Formula & Space group & System & Functional & Remark & Result \\
\hline
indium mononitride (InN) & - & +1.2% biaxial strain in the (0001) plane & GFN1-xTB (tight binding) & - & ΔE vs. the undeformed cell 2.063 meV per atom; average in-plane stress (σxx + σyy)/2 (tensile > 0) 1.550 GPa \\
titanium(III) nitride (TiN) & - & -0.5% biaxial strain in the (110) plane & GFN1-xTB (tight binding) & - & ΔE vs. the undeformed cell 0.383 meV per atom; average in-plane stress (σxx + σyy)/2 (tensile > 0) -1.915 GPa \\
MgZnO2 & P4/mmm & +2.4% biaxial strain in the (110) plane & r²SCAN & - & ΔE vs. the undeformed cell 9.040 meV per atom; average in-plane stress (σxx + σyy)/2 (tensile > 0) 6.074 GPa \\
hexagonal diamond elemental silicon & - & +0.8% uniaxial strain along [11-20] & modified Tersoff (force field) & - & ΔE vs. the undeformed cell 0.665 meV per atom; stress along the uniaxial loading direction (positive for tension) 1.333 GPa \\
hexagonal ScAuGe & #186 & -4.5% biaxial strain in the (0001) plane & PBE & - & ΔE vs. the undeformed cell 64.70 meV per atom; average in-plane stress (σxx + σyy)/2 (tensile > 0) -12.47 GPa \\
K2PdBr4 & P4/mmm & +1% uniaxial strain along [001] & SevenNet-l3i5 (machine-learned potential) & - & ΔE vs. the undeformed cell 0.187 meV per atom; stress along the uniaxial loading direction (positive for tension) 0.164 GPa \\
body-centered cubic elemental tantalum & - & +3% biaxial strain in the (001) plane & spline MEAM (force field) & - & ΔE vs. the undeformed cell 24.18 meV per atom; average in-plane stress (σxx + σyy)/2 (tensile > 0) 6.536 GPa \\
marcasite FeS2 & Pnnm & +3% uniaxial strain along [001], other dimensions held & LDA & - & ΔE vs. the undeformed cell 12.52 meV per atom; stress along the uniaxial loading direction (positive for tension) 10.11 GPa \\
tetragonal ordered In₀.₅Al₀.₅P & #115 & -0.8% uniaxial strain along [110] & GFN1-xTB (tight binding) & - & ΔE vs. the undeformed cell 0.269 meV per atom; stress along the uniaxial loading direction (positive for tension) -0.454 GPa \\
trigonal ordered AlP₀.₅As₀.₅ & #156 & +1.2% biaxial strain in the (0001) plane & PET-MAD-S 1.6 (machine-learned potential) & - & ΔE vs. the undeformed cell 3.385 meV per atom; average in-plane stress (σxx + σyy)/2 (tensile > 0) 2.042 GPa \\
zincblende Si₀.₅Ge₀.₅ & #216 & -0.5% biaxial strain in the (001) plane & Tersoff (force field) & - & ΔE vs. the undeformed cell 0.513 meV per atom; average in-plane stress (σxx + σyy)/2 (tensile > 0) -0.776 GPa \\
V & Im-3m & -0.75% biaxial strain in the (110) plane & MACE-MPA-0 (machine-learned potential) & - & ΔE vs. the undeformed cell 0.561 meV per atom; average in-plane stress (σxx + σyy)/2 (tensile > 0) -0.941 GPa \\
rocksalt lead monoselenide & - & -0.8% biaxial strain in the (001) plane & PBEsol & - & ΔE vs. the undeformed cell 1.802 meV per atom; average in-plane stress (σxx + σyy)/2 (tensile > 0) -1.244 GPa \\
wurtzite GaN & P63mc & -1% biaxial strain in the (0001) plane & SCAN & - & ΔE vs. the undeformed cell 3.521 meV per atom; average in-plane stress (σxx + σyy)/2 (tensile > 0) -4.628 GPa \\
tetragonal InBN₂ & #115 & -3% biaxial strain in the (001) plane, other dimensions held & PBEsol & - & ΔE vs. the undeformed cell 28.93 meV per atom; average in-plane stress (σxx + σyy)/2 (tensile > 0) -16.28 GPa \\
gamma-titanium monoaluminide & - & +3% biaxial strain in the (001) plane, other dimensions held & PBEsol & doubtful & ΔE vs. the undeformed cell 22.36 meV per atom \\
rhombohedral GaBAs₂ & #160 & +2.4% biaxial strain in the (0001) plane, other dimensions held & r²SCAN & - & ΔE vs. the undeformed cell 13.76 meV per atom; average in-plane stress (σxx + σyy)/2 (tensile > 0) 4.820 GPa \\
Al2AsSb & P-4m2 & -1% biaxial strain in the (001) plane & PBE & - & ΔE vs. the undeformed cell 1.601 meV per atom; average in-plane stress (σxx + σyy)/2 (tensile > 0) -0.943 GPa \\
B1 strontium monoselenide & - & +1.5% biaxial strain in the (001) plane & PBEsol & - & ΔE vs. the undeformed cell 4.431 meV per atom; average in-plane stress (σxx + σyy)/2 (tensile > 0) 1.593 GPa \\
tetragonal ordered In₀.₅Ga₀.₅N & #115 & +2.4% uniaxial strain along [001] & PW91 & - & ΔE vs. the undeformed cell 2.980 meV per atom; stress along the uniaxial loading direction (positive for tension) 3.073 GPa \\
shandite-type Ni3Sn2S2 & R-3m & +1.2% uniaxial strain along [0001] & MACE-MPA-0 (machine-learned potential) & - & ΔE vs. the undeformed cell 0.754 meV per atom; stress along the uniaxial loading direction (positive for tension) 1.208 GPa \\
rhombohedral GaBAsSb & #160 & +2.4% biaxial strain in the (0001) plane, other dimensions held & LDA & - & ΔE vs. the undeformed cell 14.74 meV per atom; average in-plane stress (σxx + σyy)/2 (tensile > 0) 4.700 GPa \\
SrMg2N2 & P-3m1 & +0.8% uniaxial strain along [11-20] & PET-MAD-S 1.6 (machine-learned potential) & - & ΔE vs. the undeformed cell 0.447 meV per atom; stress along the uniaxial loading direction (positive for tension) 1.272 GPa \\
wurtzite boron monophosphide & #186 & +2.4% biaxial strain in the (11-20) plane & MACE-MPA-0+D3(BJ) (machine-learned potential) & - & ΔE vs. the undeformed cell 13.96 meV per atom; average in-plane stress (σxx + σyy)/2 (tensile > 0) 7.895 GPa \\